DFT results

crystal; symmetry; case; theory; remark; result
SiH₃Br* → SiH₃* + Br* on W(110); -; -; harmonic transition-state theory on RPBE//rev-vdW-DF2; "it probably has a faster way to split; the saddle is mainly another motion than the bond's breaking; further bonds break past the saddle"; "log₁₀ of the forward rate constant kf (s⁻¹) at 200 °C 11.0; log₁₀ of the forward rate constant kf (s⁻¹) at 300 °C 11.4; log₁₀ of the forward rate constant kf (s⁻¹) at 400 °C 11.7; log10 of the site-normalized backward rate constant in s⁻¹ at unit coverages, 300 °C 5.0; base-10 logarithm of the reactive sticking coefficient at 300 °C 0.0"
loss of one O atom from adsorbed MoO₂Cl₂ to the Mo(110) surface, leaving MoOCl₂* and O*, at a silicon precoverage of 10.7 atoms per nm²; -; 1.12 nm² cell; optB88-vdW//rev-vdW-DF2; "the same calculation in rev-vdW-DF2 missed its lab check on clean surfaces' barriers; an adsorbed state may be short-lived; the barrier may be too high, as the path starts above the reactants' lowest state; the saddle has no imaginary mode on a rigid slab; the surface itself rearranges"; activation energy (Ea) relative to the adsorbed reactant state 0.61 eV
Ge(100)-p(2×2) (clean, buckled dimers); -; "Ge atom (in GeH3; bonded to 3 H, and to Ge of the surface) of reacted GeH4 (split into GeH3 (on Ge) and H (on Ge)), coverage 0.78 per nm²"; HSE06 ΔSCF on r2SCAN+rVV10 geometries; "its lab check passed, but had no case like this; a 3p hole stands in for the 3d one; other products may be lower"; "Ge 3d5/2 core-level binding energy (CLBE, from the surface's pre-adsorption vacuum level, aligned to one measured peak) 34.84 eV; germanium 3d5/2 core-electron binding energy shift (ΔCEBE) from the same level in the substrate 1.02 eV"
an adlayer of CH3O on Cu(111); -; 0.9 nm² cell; RPBE//rev-vdW-DF2; -; "average formation energy per adsorbate at a coverage of 1.1 nm⁻², relative to gas-phase CH₄, H₂O and H₂ 1.69 eV; average formation energy per adsorbate at a coverage of 3.3 nm⁻², relative to gas-phase CH₄, H₂O and H₂ 1.73 eV; average formation energy per adsorbate at a coverage of 4.4 nm⁻², relative to gas-phase CH₄, H₂O and H₂ 1.74 eV; average formation energy per adsorbate at a coverage of 5.5 nm⁻², relative to gas-phase CH₄, H₂O and H₂ 1.79 eV; average formation energy per adsorbate at a coverage of 6.7 nm⁻², relative to gas-phase CH₄, H₂O and H₂ 1.84 eV; average formation energy per adsorbate at a coverage of 7.8 nm⁻², relative to gas-phase CH₄, H₂O and H₂ 1.93 eV"
4H-SiC; P6₃mc, #186; Ptᵢ, net spin 0 μB at charge +2 and 1 μB at charge +1; HISS + one-dimensional multiphonon theory with HSE06 coupling; "from an extrapolated curve; such values missed their lab check badly, and real capture can be far faster"; direct MPE hole capture cross section at room temperature (initial charge +1) 2.2e-17 cm²
low-density a-InGaZnO₄ (ρ = 5.53 g/cm³); -; "In atom (bonded to 5 O; 3.79 Å from the defect) at an O vacancy holding two H (charge 0; as two H on metals; the missing O was bonded to 1 Ga and 2 Zn; nearest metals Zn at 1.7 Å, Ga at 2.2 Å, Zn at 2.6 Å, Zn at 3.3 Å and Ga at 3.7 Å)"; HSE06 on r2SCAN geometries; "such values missed their lab check, which had only other elements; a learned potential made the glass; includes a lasting rearrangement of the glass"; ¹¹⁵In NQCC (C_Q) -197 MHz
a-SiO₂ slab with 4.1 surface OH per nm²; -; "bis(cyclopentadienyl)dimethylhafnium adsorbed on a full inhibitor layer of butylphosphonic acid (bound by BuPO3H2 + OH* → PC4H10O3* + H2O; 3.4 per nm²), 1.45 nm² cell"; ωB97M-V//r2SCAN+rVV10; "not checked against measurements; one patch of a glass that a learned potential made; the slab has a lower form"; E_ads of the molecule (negative = bound) -0.98 eV
β-Si₃N₄; -; Ca_Si, charge -2; r2SCAN; -; "on-site force constant of Ca along the softest direction 15.2 eV/Å²; on-site IFC of Ca (intermediate axis) 18.7 eV/Å²; on-site force constant of Ca along the stiffest direction 24.3 eV/Å²"
gas-phase ion-pair formation e⁻ + Cu(acac)(N2) → Cu(acac)⁻ + N2⁺ + e⁻; -; acac: acetylacetonato; r2SCAN-D4//ωB97X-D3(BJ); not checked against measurements; 0 K thermochemical threshold energy 16.20 eV
Pbcn HfO₂ (011) slab in vacuum (5 cation layers); -; indexed on a 4.9 × 5.7 × 5.2 Å cell, bare; r2SCAN on r2SCAN+rVV10 geometries; "not checked against measurements; it may have no barrier to the lower form; only metastable"; "surface energy γ (mean of both faces) 1.92 J m-2; E − E(bulk monoclinic P21/c) 998.1 meV per cation; magnitude of the vacuum-level offset between the two faces 0.01 eV"
ordered Hf₀.₅Zr₀.₅O₂; P2₁, #4; C_Hf, an ordered alloy; HSE06; -; "nearest-neighbour C–O distance, charge state 0 1.26 Å; off-centre displacement of the C atom at charge 0 1.27 Å; nearest-neighbour C–O distance, charge state -2 1.29 Å; off-centre displacement of the C atom at charge -2 1.64 Å; nearest-neighbour C–O distance, charge state -4 1.38 Å; off-centre displacement of the C atom at charge -4 1.65 Å"
diamond cubic Si; Fd-3m; interstitial Be, charge +2, Td symmetry; HSE06 at r2SCAN's lattice; -; mean Be–Si distance over 4 neighbors of the defect Be atom in a 64-site cell with one k-point 2.407 Å